Simulation summary

formula	symmetry	case	functional	remark	energy of formation [eV]
triclinic InGaAlAs<sub>3</sub>	P1, no. 1	In<sub>As</sub><sup>0</sup> center (site 3 of 6), 24-atom supercell, referenced to the pure elements	LDA	doubtful: it includes the strain energy of another functional's geometry	1.8